Within GGA-PBE, orthorhombic HfSiO4 (Cmmm) is found to have a mean electronic relative permittivity of 4.292 and a long-wavelength refractive index (mean over directions) of 2.072. As measured, HfSiO4 (phase not stated) has an electronic permittivity of 3.8.